Simulation summary

WC predicts that Lu$_{3}$In$_{3}$Te$_{2}$Se$_{4}$ (space group #1) (remark: doubtful: it includes the strain energy of another functional's geometry) has an excess enthalpy over a mechanical mixture of R3m LuInSe$_{2}$ and R3m LuInTe$_{2}$ of 18.36 meV per atom.